Task: estimate the DFT (r2SCAN) result for a freestanding 1.06-nm-thick (110)-oriented thin film of Ir-Al compound IrAl in Pm-3m, cubic (slab of 5 atomic layers, ordered H adlayer (7.9 atoms/nm²) on the top surface, 300 K, transport along [1-10]) (remark: not checked against measurements).
Answer: ballistic conductance per width 5.71 G₀/nm, ballistic conductance per cross-sectional area 0.418 ×10¹⁵ S/m², ratio to the bulk's ballistic conductance per area 1.37, ratio to the bulk's conductivity (at the same constant relaxation time) 1.43 and ratio to the clean film's ballistic conductance (along the same crystal direction) 0.790

Q: What does PBEsol on rescaled r2SCAN geometries give for a free-standing 0.78 nm thick (111) film of RuAl in Pm-3m (9 atomic layers, both faces Al-terminated, with 6.5 F atoms/nm² adsorbed in an ordered layer on the top face, 300 K, current along [1-21]) (remark: not checked against measurements)?
A: The ballistic conductance per width (Fermi level shifted by -0.2 eV) is 7.37 G₀/nm, the ballistic conductance per width (Fermi level shifted by -0.1 eV) is 6.45 G₀/nm, the ballistic conductance per width (Fermi level shifted by +0.1 eV) is 6.03 G₀/nm and the ballistic conductance per width (Fermi level shifted by +0.2 eV) is 6.09 G₀/nm.

Q: What does PBEsol on rescaled r2SCAN geometries give for a freestanding 3.04-nm-thick (110)-oriented thin film of NiAl (nickel monoaluminide) in Pm-3m, cubic (slab of 15 atomic layers, ordered F adlayer (8.6 atoms/nm²) on the top surface, 300 K, transport along [001]) (remark: not checked against measurements)?
A: The ballistic conductance per width (Fermi level shifted by -0.2 eV) is 32.4 G₀/nm, the ballistic conductance per width (Fermi level shifted by -0.1 eV) is 33.8 G₀/nm, the ballistic conductance per width (Fermi level shifted by +0.1 eV) is 33.8 G₀/nm and the ballistic conductance per width (Fermi level shifted by +0.2 eV) is 33.4 G₀/nm.

Q: What does PBEsol on rescaled r2SCAN geometries give for a free-standing 0.77 nm thick (100) film of Ir in Fm-3m (4 atomic layers, with 6.7 Cl atoms/nm² adsorbed in an ordered layer on the top face, 300 K, current along [001]) (remark: not checked against measurements)?
A: The ballistic conductance per width is 15.1 G₀/nm, the ballistic conductance per cross-sectional area is 1.53 ×10¹⁵ S/m², the ratio to the bulk's ballistic conductance per area is 0.742, the ratio to the bulk's conductivity (at the same constant relaxation time) is 0.429 and the ratio to the clean film's ballistic conductance (along the same crystal direction) is 0.682.

Q: What does RPBE on rescaled r2SCAN geometries give for a freestanding 0.65-nm-thick (11-20)-oriented thin film of MoP (molybdenum phosphide) in P-6m2, hexagonal (4 monolayers, 300 K, transport along [1-100]) (remark: not checked against measurements)?
A: The ballistic conductance per width (Fermi level shifted by -0.2 eV) is 5.20 G₀/nm, the ballistic conductance per width (Fermi level shifted by -0.1 eV) is 3.52 G₀/nm, the ballistic conductance per width (Fermi level shifted by +0.1 eV) is 3.24 G₀/nm and the ballistic conductance per width (Fermi level shifted by +0.2 eV) is 4.06 G₀/nm.

Q: What does RPBE on rescaled r2SCAN geometries give for a freestanding 1.76-nm-thick (111)-oriented thin film of Rh (rhodium) in Fm-3m, cubic (8 monolayers, 300 K, transport along [10-1]) (remark: not checked against measurements; the relaxation wasn't fully converged; functionals differ widely on its moments)?
A: The ballistic conductance per width (Fermi level shifted by -0.2 eV) is 44.9 G₀/nm, the ballistic conductance per width (Fermi level shifted by -0.1 eV) is 41.9 G₀/nm, the ballistic conductance per width (Fermi level shifted by +0.1 eV) is 41.1 G₀/nm and the ballistic conductance per width (Fermi level shifted by +0.2 eV) is 40.4 G₀/nm.

Task: estimate the PBEsol on rescaled r2SCAN geometries result for a freestanding 1.17-nm-thick (10-10)-oriented thin film of Ru (ruthenium) in P6_3/mmc, hexagonal (atomic layers: 10, termination: Ru on both faces, cut 0.78 Å above the adjacent layer, top-face adsorbate: ordered O, 8.7 at./nm², temperature: 300 K, transport direction: [1-210]) (remark: not checked against measurements; functionals differ widely on its moments).
Answer: ballistic conductance per width (Fermi level shifted by -0.2 eV) 18.1 G₀/nm, ballistic conductance per width (Fermi level shifted by -0.1 eV) 18.3 G₀/nm, ballistic conductance per width (Fermi level shifted by +0.1 eV) 19.0 G₀/nm and ballistic conductance per width (Fermi level shifted by +0.2 eV) 20.3 G₀/nm

Q: What does PBEsol + non-self-consistent spin-orbit coupling on rescaled r2SCAN geometries give for a freestanding 0.59-nm-thick (101)-oriented thin film of WSi2 (tungsten disilicide) in I4/mmm, tetragonal (6 atomic layers thick, terminated on each side by Si 0.99 Å above the next W plane before relaxation, current in the [010] direction at 300 K) (remark: not checked against measurements)?
A: The ballistic conductance per width (Fermi level shifted by -0.2 eV) is 5.91 G₀/nm, the ballistic conductance per width (Fermi level shifted by -0.1 eV) is 6.59 G₀/nm, the ballistic conductance per width (Fermi level shifted by +0.1 eV) is 4.79 G₀/nm and the ballistic conductance per width (Fermi level shifted by +0.2 eV) is 3.31 G₀/nm.

Task: estimate the RPBE on rescaled r2SCAN geometries result for a freestanding 1.07-nm-thick (001)-oriented thin film of TiSi2 (titanium disilicide) in Fddd, orthorhombic (short axis a, long axis c, 5 layers of atoms, ordered O adsorption on the top surface only, areal density 5.1 at./nm², temperature 300 K, transport direction [100]) (remark: not checked against measurements).
Answer: ballistic conductance per width (Fermi level shifted by -0.2 eV) 5.95 G₀/nm, ballistic conductance per width (Fermi level shifted by -0.1 eV) 6.27 G₀/nm, ballistic conductance per width (Fermi level shifted by +0.1 eV) 7.13 G₀/nm and ballistic conductance per width (Fermi level shifted by +0.2 eV) 7.88 G₀/nm

Q: What does DFT (r2SCAN) give for a freestanding 0.99-nm-thick (110)-oriented thin film of CuAl2 (copper dialuminide) in I4/mcm, tetragonal (9 atomic layers, Al termination on both faces, as-cut d12 = 1.35 Å to the subsurface Al layer, ordered N overlayer on the top face, coverage 4.9 atoms nm⁻², T = 300 K, I ∥ [001]) (remark: not checked against measurements)?
A: The ballistic conductance per width is 6.85 G₀/nm, the ballistic conductance per cross-sectional area is 0.537 ×10¹⁵ S/m², the ratio to the bulk's ballistic conductance per area is 0.482, the ratio to the bulk's conductivity (at the same constant relaxation time) is 0.248 and the ratio to the clean film's ballistic conductance (along the same crystal direction) is 0.589.

Task: estimate the PBEsol on rescaled r2SCAN geometries result for a freestanding 0.78-nm-thick (001)-oriented thin film of MoSi2 (molybdenum disilicide) in I4/mmm, tetragonal (6 atomic planes, both sides ending in Si 1.29 Å above the adjacent Mo plane as cut, ordered N overlayer adsorbed on the upper side at 9.7 atoms nm⁻², current in the [110] direction at 300 K) (remark: not checked against measurements).
Answer: ballistic conductance per width 6.29 G₀/nm, ballistic conductance per cross-sectional area 0.625 ×10¹⁵ S/m², ratio to the bulk's ballistic conductance per area 5.13 and ratio to the bulk's conductivity (at the same constant relaxation time) 3.26

Task: estimate the DFT (r2SCAN) result for a free-standing 1.18 nm thick (111) film of Mo in Im-3m (13 atomic layers, 300 K, current along [1-21]) (remark: not checked against measurements).
Answer: ballistic conductance per width (Fermi level shifted by -0.2 eV) 9.87 G₀/nm, ballistic conductance per width (Fermi level shifted by -0.1 eV) 8.46 G₀/nm, ballistic conductance per width (Fermi level shifted by +0.1 eV) 6.31 G₀/nm and ballistic conductance per width (Fermi level shifted by +0.2 eV) 7.47 G₀/nm

Q: What does PBEsol on rescaled r2SCAN geometries give for a freestanding 0.45-nm-thick (112)-oriented thin film of NbAs (niobium arsenide) in I4_1md, tetragonal (asymmetric slab of 4 atomic layers, Nb-terminated top surface, T = 300 K, transport along [11-1]) (remark: not checked against measurements)?
A: The ballistic conductance per width (Fermi level shifted by -0.2 eV) is 3.13 G₀/nm, the ballistic conductance per width (Fermi level shifted by -0.1 eV) is 1.54 G₀/nm, the ballistic conductance per width (Fermi level shifted by +0.1 eV) is 1.05 G₀/nm and the ballistic conductance per width (Fermi level shifted by +0.2 eV) is 2.09 G₀/nm.

Task: estimate the DFT (r2SCAN) result for a freestanding 0.61-nm-thick (100)-oriented thin film of Al3Sc (scandium trialuminide) in Pm-3m, cubic (thickness 3 atomic layers, two Al-terminated surfaces, plus an ordered top-side O adlayer, areal density 6 at./nm², T = 300 K, I ∥ [010]) (remark: not checked against measurements).
Answer: ballistic conductance per width (Fermi level shifted by -0.2 eV) 5.22 G₀/nm, ballistic conductance per width (Fermi level shifted by -0.1 eV) 5.47 G₀/nm, ballistic conductance per width (Fermi level shifted by +0.1 eV) 3.77 G₀/nm and ballistic conductance per width (Fermi level shifted by +0.2 eV) 3.60 G₀/nm

Task: estimate the DFT (r2SCAN) result for a freestanding 1.86-nm-thick (111)-oriented thin film of Cu (copper) in Fm-3m, cubic (9 monolayers, 300 K, transport along [10-1]) (remark: not checked against measurements).
Answer: ballistic conductance per width 28.4 G₀/nm, ballistic conductance per cross-sectional area 1.19 ×10¹⁵ S/m², ratio to the bulk's ballistic conductance per area 1.01 and ratio to the bulk's conductivity (at the same constant relaxation time) 0.949

Q: What does PBEsol on rescaled r2SCAN geometries give for a free-standing 0.82 nm thick (111) film of CoSi2 in Fm-3m (8 atomic layers, both faces Si-terminated and cut 1.53 Å above the next Si layer, 300 K, current along [1-21]) (remark: not checked against measurements)?
A: The ballistic conductance per width is 6.94 G₀/nm, the ballistic conductance per cross-sectional area is 0.657 ×10¹⁵ S/m², the ratio to the bulk's ballistic conductance per area is 0.803 and the ratio to the bulk's conductivity (at the same constant relaxation time) is 0.683.

Task: estimate the DFT (r2SCAN) result for a freestanding 0.24-nm-thick (111)-oriented thin film of Au (gold) in Fm-3m, cubic (1 ML, T = 300 K, I ∥ [10-1]) (remark: not checked against measurements).
Answer: ballistic conductance per width 3.11 G₀/nm, ballistic conductance per cross-sectional area 1.01 ×10¹⁵ S/m², ratio to the bulk's ballistic conductance per area 1.12 and ratio to the bulk's conductivity (at the same constant relaxation time) 1.28

Q: What does PBEsol on rescaled r2SCAN geometries give for a free-standing 0.71 nm thick (10-10) film of Os in P63/mmc (6 atomic layers, both faces Os-terminated and cut 0.79 Å above the next layer, 300 K, current along [1-210]) (remark: not checked against measurements; functionals differ widely on its moments)?
A: The ballistic conductance per width is 16.1 G₀/nm, the ballistic conductance per cross-sectional area is 1.75 ×10¹⁵ S/m², the ratio to the bulk's ballistic conductance per area is 1.48 and the ratio to the bulk's conductivity (at the same constant relaxation time) is 0.963.

Task: estimate the RPBE on rescaled r2SCAN geometries result for a free-standing 1.13 nm thick (110) film of Al in Fm-3m (8 atomic layers, 300 K, current along [001]) (remark: not checked against measurements).
Answer: ballistic conductance per width (Fermi level shifted by -0.2 eV) 18.1 G₀/nm, ballistic conductance per width (Fermi level shifted by -0.1 eV) 18.9 G₀/nm, ballistic conductance per width (Fermi level shifted by +0.1 eV) 18.4 G₀/nm and ballistic conductance per width (Fermi level shifted by +0.2 eV) 18.1 G₀/nm

Task: estimate the RPBE on rescaled r2SCAN geometries result for a freestanding 2.97-nm-thick (111)-oriented thin film of Nb (niobium) in Im-3m, cubic (31 monolayers, 300 K, transport along [1-21]) (remark: not checked against measurements; a slightly lower magnetic state may exist).
Answer: ballistic conductance per width (Fermi level shifted by -0.2 eV) 34.9 G₀/nm, ballistic conductance per width (Fermi level shifted by -0.1 eV) 31.7 G₀/nm, ballistic conductance per width (Fermi level shifted by +0.1 eV) 26.5 G₀/nm and ballistic conductance per width (Fermi level shifted by +0.2 eV) 24.4 G₀/nm

Q: What does PBEsol on rescaled r2SCAN geometries give for a freestanding 2.96-nm-thick (100)-oriented thin film of TiN (titanium nitride) in Fm-3m, cubic (14 monolayers, 300 K, transport along [011]) (remark: not checked against measurements)?
A: The ballistic conductance per width (Fermi level shifted by -0.2 eV) is 43.3 G₀/nm, the ballistic conductance per width (Fermi level shifted by -0.1 eV) is 44.2 G₀/nm, the ballistic conductance per width (Fermi level shifted by +0.1 eV) is 47.8 G₀/nm and the ballistic conductance per width (Fermi level shifted by +0.2 eV) is 49.4 G₀/nm.

Q: What does DFT (r2SCAN) give for a freestanding 0.65-nm-thick (110)-oriented thin film of ZrN (zirconium nitride) in Fm-3m, cubic (4 monolayers, 300 K, transport along [1-10]) (remark: not checked against measurements; magnetic here, unlike the bulk, perhaps spuriously; functionals differ widely on its moments)?
A: The ballistic conductance per width is 6.53 G₀/nm, the ballistic conductance per cross-sectional area is 0.781 ×10¹⁵ S/m², the ratio to the bulk's ballistic conductance per area is 0.692, the ratio to the bulk's conductivity (at the same constant relaxation time) is 0.375 and the share of the ballistic conductance in the majority spin channel is 63 %.

Q: What does DFT (r2SCAN) give for a freestanding 1.15-nm-thick (111)-oriented thin film of Ta (tantalum) in Im-3m, cubic (12 monolayers, 300 K, transport along [1-21]) (remark: not checked against measurements; magnetic here, unlike the bulk, perhaps spuriously; functionals differ widely on its moments)?
A: The ballistic conductance per width (Fermi level shifted by -0.2 eV) is 9.58 G₀/nm, the ballistic conductance per width (Fermi level shifted by -0.1 eV) is 7.53 G₀/nm, the ballistic conductance per width (Fermi level shifted by +0.1 eV) is 5.45 G₀/nm and the ballistic conductance per width (Fermi level shifted by +0.2 eV) is 6.25 G₀/nm.

Task: estimate the r2SCAN on rescaled PBEsol geometries result for a freestanding 4.99-nm-thick (110)-oriented thin film of CoAl (cobalt aluminide) in Pm-3m, cubic (25 monolayers, 300 K, transport along [001]) (remark: not checked against measurements).
Answer: ballistic conductance per width (Fermi level shifted by -0.2 eV) 26.2 G₀/nm, ballistic conductance per width (Fermi level shifted by -0.1 eV) 27.3 G₀/nm, ballistic conductance per width (Fermi level shifted by +0.1 eV) 32.7 G₀/nm and ballistic conductance per width (Fermi level shifted by +0.2 eV) 43.3 G₀/nm